Simulation summary

a-HfO₂ slab with 6.7 surface OH per nm², reaction Si3H8 → SiH2(SiH3)* + SiH3*, lateral cell area: 1.19 nm² / HSE06-D3(BJ)//r2SCAN+rVV10 (remark: r2SCAN+rVV10 missed its lab check on barriers; a higher saddle may lie on the way; a lower path may exist; one patch of a glass that a learned potential made; other bonds change too) / energy barrier with respect to the adsorbed state 1.04 eV / transition-state level, with the zero of energy at the separated reactants 0.00 eV
bare Ru(0001) surface, reaction C3H7O* + H2O → iPrOH + OH* at a full inhibitor layer of isopropanol (bound by iPrOH → C3H7O* + ½ H2; 3.8 per nm²), lateral cell area: 1.57 nm² / rev-vdW-DF2//r2SCAN+rVV10 (remark: r2SCAN+rVV10 missed its lab check on layers' densities and losses; a lower path may exist; a structure isn't fully relaxed; includes a rearrangement of the surface) / energy barrier with respect to the adsorbed state 0.66 eV
θ-TaN(0001), with a full layer of NH in the places of the next N, reaction N-H* + MoO2Cl2 → N-MoO2Cl* + HCl, 0.89 nm² cell / optB88-vdW//r2SCAN+rVV10 (remark: r2SCAN+rVV10 missed its lab check on barriers; crowded by its periodic images; its electronic state is in doubt; the adsorbed molecule is an ion) / energy barrier with respect to the adsorbed state 0.98 eV
disordered RuO2 layer on Ru(0001), with 3.8 OH per nm² (a model of ruthenium's native oxide), reaction RuCpEt(CO)2 → Ru(C5H5)Et(CO)* + CO* (RuCpEt(CO)2 = dicarbonyl(cyclopentadienyl)(ethyl)ruthenium), 1.57 nm² cell / rev-vdW-DF2//r2SCAN+rVV10 (remark: r2SCAN+rVV10 missed its lab check on barriers; its electronic state is in doubt; one patch of a glass that a learned potential made) / energy barrier with respect to the adsorbed state 1.31 eV / transition-state level, with the zero of energy at the separated reactants 0.49 eV
bare Cu(111) surface, reaction Ru(dmpd)2 → C14H21Ru* + H* (by C-H scission; Ru(dmpd)2 = bis(2,4-dimethylpentadienyl)ruthenium), lateral cell area: 1.48 nm² / RPBE//r2SCAN+rVV10 (remark: r2SCAN+rVV10 missed its lab check on barriers) / energy barrier with respect to the adsorbed state 1.62 eV / transition-state level, with the zero of energy at the separated reactants 2.27 eV
W-terminated WC(0001), bare, reaction RuCp2 → C10H9Ru* + H* (by C-H scission; RuCp2 = bis(cyclopentadienyl)ruthenium), lateral cell area: 0.88 nm² / optB88-vdW//r2SCAN+rVV10 (remark: r2SCAN+rVV10 missed its lab check on barriers; a lower, reacted state exists; the adsorbed molecule has a nearly broken bond; the saddle may be that of another motion) / energy barrier with respect to the adsorbed state 0.40 eV
bare TiN(100), reaction Co(CO)3(NO) → Co(CO)2(NO)* + CO*, 1.16 nm² cell / r2SCAN+rVV10 (remark: this method missed its lab check on barriers; from a constrained structure, not a true saddle; its electronic state is in doubt; the adsorbed molecule has a nearly broken bond) / energy barrier with respect to the adsorbed state 0.97 eV
amorphous Si3N4 with 4.3 NH2 and 4.3 NH per nm², reaction C4H7O2* + H2O → nPrCOOH + OH* at a full inhibitor layer of butanoic acid (bound by nPrCOOH + NH2* → C4H7O2* + NH3; 4.3 per nm²), 1.16 nm² cell / HSE06-D3(BJ)//r2SCAN+rVV10 (remark: r2SCAN+rVV10 missed its lab check on layers' densities and losses; a higher saddle may lie on the way; a lower path may exist; an unconfirmed saddle; its edge-sharing tetrahedra may be unusually reactive; one patch of a glass that a learned potential made; the slab has a lower form) / energy barrier with respect to the adsorbed state 0.95 eV / transition-state level, with the zero of energy at the separated reactants 0.30 eV
methylated amorphous SiO2 (a model of SiOCH), with 2.8 Si-CH3 and 1.4 OH per nm², carrying the product of O-H* + Ru(EtCp)(NC4H4) → O-Ru(EtCp)* + pyrrole, reaction Ru(EtCp)* + H2 → RuH(EtCp)* + H* (with that H on an atom that held the fragment), lateral cell area: 1.45 nm² / HSE06-D3(BJ)//r2SCAN+rVV10 (remark: not checked against measurements; one patch of a glass that a learned potential made; the reference surface relaxed to a lower form; the slab may have a lower form) / energy barrier with respect to the adsorbed state 1.01 eV / transition-state level, with the zero of energy at the separated reactants 0.42 eV / adsorbed-product state energy with respect to the isolated reactants 0.30 eV
hydroxylated monoclinic ZrO2(-111), with 4.5 bridging OH per nm², carrying the product of Ru(dmbd)(CO)3 → Ru(dmbd)(CO)2* + CO, reaction Ru(dmbd)(CO)2* + H2 → Ru(dmbd)(CO)(H2)* + CO, lateral cell area: 1.33 nm² / optB88-vdW//r2SCAN+rVV10 (remark: not checked against measurements) / energy barrier with respect to the adsorbed state 1.73 eV / transition-state level, with the zero of energy at the separated reactants 1.53 eV / adsorbed-product state energy with respect to the isolated reactants 1.27 eV / net reaction energy with reactants and products at infinite separation 1.41 eV / reaction energy for desorption of the gaseous product 0.14 eV
bare Mo(110) surface, reaction C2H5O* → C2H5* + O* at a full inhibitor layer of ethanol (bound by EtOH → C2H5O* + ½ H2; 5.9 per nm²), lateral cell area: 1.54 nm² / rev-vdW-DF2//r2SCAN+rVV10 (remark: r2SCAN+rVV10 missed its lab check on layers' densities and losses; the reference surface relaxed to a lower form; the top and products are at different molecules of the layer) / activation energy E_a 0.82 eV
Ge(100)-(2×1):H with one H per dimer atom, reaction Ge-H* + Si2H6 → Ge-SiH2(SiH3)* + H2, lateral cell area: 1.28 nm² / ωB97M-V//r2SCAN+rVV10 (remark: r2SCAN+rVV10 missed its lab check on barriers; other bonds change too) / energy barrier with respect to the adsorbed state 2.29 eV / transition-state level, with the zero of energy at the separated reactants 1.78 eV